Within r2SCAN, orthorhombic LaCuO3 (space group No. 57) is found to have a La 5d electron count per atom (filled states) of 1.1, a La 5d-band center vs. VBM (occupied states) of -2.48 eV, a La 4f electron count per atom (filled states) of 0.2, a La 4f-band center vs. VBM (occupied states) of -1.32 eV, a Cu 3d electron count per atom (filled states) of 9.0 and a Cu 3d-band center vs. VBM (occupied states) of -3.03 eV.
Within r2SCAN, trigonal Ce6CdSi2S14 (space group No. 143) is found to have a S 3p electron count per atom (filled states) of 4.7 and a S 3p-band center vs. VBM (occupied states) of -3.21 eV.
Within r2SCAN, tetragonal YPd9Ga2 (space group No. 123) is found to have an Y 4d electron count per atom (filled states) of 2.0, an occupied Y 4d band centre relative to EF of -2.66 eV, a Pd 4d electron count per atom (filled states) of 9.3, an occupied Pd 4d band centre relative to EF of -2.63 eV, a Ga 4s electron count per atom (filled states) of 1.2 and an occupied Ga 4s band centre relative to EF of -6.20 eV.
U(C2O4)2·2H2O (space group C2/c) was studied in r²SCAN+rVV10, where its U 6d electron count per atom (filled states) equals 1.4, its U 6d-band center vs. VBM (occupied states) equals -6.16 eV, its U 5f electron count per atom (filled states) equals 2.6, its U 5f-band center vs. VBM (occupied states) equals -0.77 eV, its H 1s electron count per atom (filled states) equals 0.4 and its H 1s-band center vs. VBM (occupied states) equals -8.28 eV.
Within r2SCAN, cubic K2HfF6 (space group No. 225) is found to have a K 3p electron count per atom (filled states) of 6.0, a K 3p-band center vs. VBM (occupied states) of -9.41 eV, a Hf 5d electron count per atom (filled states) of 1.5, a Hf 5d-band center vs. VBM (occupied states) of -1.91 eV, a F 2p electron count per atom (filled states) of 5.6 and a F 2p-band center vs. VBM (occupied states) of -0.90 eV.
Within r²SCAN+rVV10, SrBi2Cu2O4Se2 (space group I4/mmm) is found to have an O 2p electron count per atom (filled states) of 5.0, an occupied O 2p band centre relative to EF of -1.98 eV, a Se 4p electron count per atom (filled states) of 4.7 and an occupied Se 4p band centre relative to EF of -3.05 eV.
hexagonal TiCrIr2B2 (space group No. 189) was studied in r2SCAN, where its Ti 3d electron count per atom (filled states) equals 2.8, its occupied Ti 3d band centre relative to EF equals -3.38 eV, its Cr 3d electron count per atom (filled states) equals 5.0, its occupied Cr 3d band centre relative to EF equals -2.76 eV, its Ir 5d electron count per atom (filled states) equals 7.8 and its occupied Ir 5d band centre relative to EF equals -4.15 eV.
hexagonal ZrNi3Ga2 (space group No. 194) was studied in r2SCAN, where its Ga 4p electron count per atom (filled states) equals 2.5 and its occupied Ga 4p band centre relative to EF equals -3.71 eV.
tetragonal BaIr2GeB (space group No. 107) was studied in r2SCAN, where its Ge 4p electron count per atom (filled states) equals 3.0, its occupied Ge 4p band centre relative to EF equals -3.63 eV, its B 2p electron count per atom (filled states) equals 2.6 and its occupied B 2p band centre relative to EF equals -4.13 eV.
Within r2SCAN, orthorhombic LaRh2Bi (space group No. 62) is found to have a Bi 6s electron count per atom (filled states) of 1.6, an occupied Bi 6s band centre relative to EF of -11.42 eV, a Bi 6p electron count per atom (filled states) of 3.2 and an occupied Bi 6p band centre relative to EF of -3.42 eV.
Within r2SCAN, hexagonal PdZn15 (space group No. 187) is found to have a Pd 4d electron count per atom (filled states) of 9.6, an occupied Pd 4d band centre relative to EF of -3.72 eV, a Zn 3d electron count per atom (filled states) of 10 and an occupied Zn 3d band centre relative to EF of -8.10 eV.
cubic Ti3NiGa2C (space group No. 227) was studied in r2SCAN, where its Ti 3d electron count per atom (filled states) equals 2.8, its occupied Ti 3d band centre relative to EF equals -2.00 eV, its Ni 3d electron count per atom (filled states) equals 8.8, its occupied Ni 3d band centre relative to EF equals -2.22 eV, its Ga 4s electron count per atom (filled states) equals 1.1 and its occupied Ga 4s band centre relative to EF equals -7.01 eV.
monoclinic SiBiP (space group No. 9) was studied in r²SCAN+rVV10, where its Si 3p electron count per atom (filled states) equals 2.5, its Bi 6s electron count per atom (filled states) equals 1.9, its occupied Bi 6s band centre relative to EF equals -10.82 eV, its Bi 6p electron count per atom (filled states) equals 3.0, its occupied Bi 6p band centre relative to EF equals -2.70 eV and its P 3p electron count per atom (filled states) equals 3.6.
monoclinic Ac2O(CN2)2 (space group No. 15) was studied in r2SCAN, where its O 2p electron count per atom (filled states) equals 4.7, its O 2p-band center vs. VBM (occupied states) equals -1.60 eV, its N 2p electron count per atom (filled states) equals 3.8 and its N 2p-band center vs. VBM (occupied states) equals -2.90 eV.
Within r2SCAN, rhombohedral Ba2SrSbO6 (space group No. 148) is found to have an O 2p electron count per atom (filled states) of 5.2 and an occupied O 2p band centre relative to EF of -1.47 eV.
hexagonal Ti9W4Co (space group No. 194) was studied in r2SCAN, where its Ti 3d electron count per atom (filled states) equals 2.8, its occupied Ti 3d band centre relative to EF equals -1.30 eV, its W 5d electron count per atom (filled states) equals 5.2, its occupied W 5d band centre relative to EF equals -2.26 eV, its Co 3d electron count per atom (filled states) equals 7.9 and its occupied Co 3d band centre relative to EF equals -2.23 eV.